First-principles data

At the HSE06 hybrid DFT level, O_i in amorphous InGaZnO4 generated with a cooling rate of 270 K/ps (at a site where it rests at charge 0 as a peroxide ion, with O bonded to Ga at 1.84 Å, Zn at 2.01 Å, and O bonded to In at 2.13 Å) (remark: a learned potential made the glass; not checked against measurements, and a related check on crystals missed; the RPA puts such levels lower in energy; one site in one model) shows an E_CBM - E(2−/0) of 1.13 eV.